GFN1-xTB (tight binding) predicts that Mo6SnS8 Chevrel phase (+0.8% uniaxial strain along [0001]) has an electronic density of states near the Fermi level (within about 0.4 eV) of 0.600 states/eV per atom, a ΔE vs. the undeformed cell of 0.603 meV/atom and a uniaxial stress (tension positive) of 1.338 GPa.
WC gives monoclinic V3Hf2Ta3C8 (space group Pm) (+3% biaxial strain in the (100) plane) an electronic density of states near the Fermi level (within about 0.4 eV) of 0.490 states/eV per atom.
LDA predicts that monoclinic Hf3ZrSe3STe4 (space group Cm) has an electronic density of states near the Fermi level (within about 0.4 eV) of 0.235 states/eV per atom.
GGA-PBE predicts that orthorhombic HfTi2VO8 (space group Pmmm) (-3% uniaxial strain along [001]) has an electronic density of states near the Fermi level (within about 0.4 eV) of 0.202 states/eV per atom, a near-EF spin polarization of 95.43 % and a maximum atom-resolved spin moment of 1.133 μ_B.